compound & space group & case & functional & average nearest-neighbor distance around Re (CN = 12) [Å] & average nearest-neighbor distance around Fe (CN = 12) [Å] \\
\hline
intermetallic FeReAu$_2$Ga$_4$ & P2/m & 2:2 superlattice & PBEsol & 2.731 & 2.661 \\